Calculated properties

When AlAgMg6(100) (#139) (6.7 Å film) is calculated with EAM (force field), the surface formation energy is 0.50 J/m².
In experiments on GaP0.75As0.25 (alloy, F-43m), the band gap is 2.12 eV (300 K, indirect, single-crystal epitaxial film, optical measurement). We ran HSE on a Zn(Ga) center in Ga4P3As (#121) (25% Zn) and found that its calculated widest DOS gap near the Fermi level EF is 1.743 eV and its calculated HOMO-LUMO energy gap ΔEHL is 0.000 eV.
We ran WC on a P(O) center (next to 1 Ti) in K2Ti2O5 (potassium dititanate) (#12) (1 in 20) and found that its total magnetic moment per cell is 1 Bohr magnetons and its maximum atom-resolved spin moment is 0.709 Bohr magnetons.
We ran HSE on Ti4Mg3CaO12 (#6) and found that its density is 4.053 g/cm3, its mean nearest-neighbour distance is 1.942 angstrom, its a is 5.141 angstrom, its unit cell dimension b is 7.452 angstrom, its lattice parameter c is 5.310 angstrom and its interaxial angle β in the conventional cell is 91.00 deg.